{"compound": "Cs2SeBr4Cl2", "space_group": "I4/mmm", "method": "r2SCAN+rVV10", "electron effective mass m* [m_0]": 0.48}
{"compound": "Cs₂TlCrI₆", "space_group": "Fm3̄m, #225", "method": "r2SCAN+U+rVV10", "electron effective mass m* [m_0]": 4.80}
{"compound": "K₄CeY₃Se₈", "space_group": "R3̄m, #166", "method": "r2SCAN+rVV10", "electron effective mass m* [m_0]": 0.75}
{"compound": "diphosphorus triselenide", "space_group": "P2₁/c, #14", "method": "r2SCAN+rVV10", "electron effective mass m* [m_0]": 1.30}